First-principles data

formula & system & theory & remark & sublimation enthalpy at 298 K [kJ/mol] \\
\hline
solid Ni(tmeda)(acac)2 & molecular crystal, space group Pc, 2 formula units per primitive cell & r2SCAN-D4//rev-vdW-DF2 & the same calculation in rev-vdW-DF2 missed its lab check on differences between like compounds & 106.3 \\